First-principles data

According to GGA-PBEsol, W on Si's site in zinc-blende GeSi [F-43m] (ordered model, neutral, 2 unpaired electrons) (remark: from a small supercell, whose images affect the defect strongly) has a W–Ge interatomic distance (4 closest Ge neighbours) of 2.46 angstrom and a W–Ge bond-stretching force constant (4 nearest Ge neighbours) of 10.2 eV/Å².